Calculated properties

formula, symmetry, theory, result
tetragonal ZnInGaSe₄, I4̄, r²SCAN+rVV10, "bulk-to-shear modulus ratio 1.85; vl 3.75 km s⁻¹; transverse elastic wave velocity vt 2.10 km s⁻¹; average speed of sound 2.34 km s⁻¹; ΘD 238 K; κph,min 0.52 W/m·K"
monoclinic ZnGe₂VO₆, P2₁/c, DFT-HSE06, calculated Eg^dir 1.04 eV